DFT results

With ωB97M-V//ωB97X-D3(BJ), we obtain for the reactant complex of the gas-phase abstraction Ru(dmpd)2 + CH3 → Ru(CH3C(CH2)CHC(CH2)CH2)(dmpd) + CH4 (doublet; dmpd: 2,4-dimethylpentadienyl) (remark: not checked against measurements) a relative enthalpy at 298 K (vs. separated reactants) of -2.7 kJ mol⁻¹. With RPBE-D3//r²SCAN+rVV10, we obtain for HNMe2 adsorbed on β-Si3N4(0001) with 6.0 OH and 6.0 NH per nm² (molecularly adsorbed at 0.67 per nm²) (remark: not checked against measurements; the surface is metastable, as it has a lower form) an energy of adsorption, negative when adsorption is favorable of -0.81 eV. With HSE06 ΔSCF on r²SCAN geometries, we obtain for a tin substitutional on silicon neighboring a boron substitutional on silicon in alpha-quartz silica (charge -1, atom: Sn with 4 O at 1.89 to 1.95 Å, part of the defect) (remark: such values missed their lab check, which had only other elements) a Sn 3d core-level binding energy shift relative to substitutional Sn on the Si site in charge state 0 of -1.18 eV. Calculations on an In atom (neighbours O at 2.05, 2.07, 2.17, 2.19, 2.34 and 2.42 Å; nearest metal Zn at 3.02 Å) in amorphous InGaZnO4 with a low mass density of 5.24 g cm⁻³ (quenched sample no. 5, free of defects) with LAK ΔSCF on r²SCAN geometries (remark: not checked against measurements; a learned potential made the glass) yield an indium 3d core-level binding energy minus its mean value in the film without defects of 0.19 eV.